{"formula": "cubic Ga3AlP4", "sg": "P-43m", "case": "substitutional erbium impurity at the gallium site, an ordered alloy", "xc": "DD-RSH-CAM", "distance from the Er atom to its nearest neighbour, P (charge 0) [Å]": 2.63, "displacement of the Er atom from the lattice site (charge 0) [Å]": 0.04}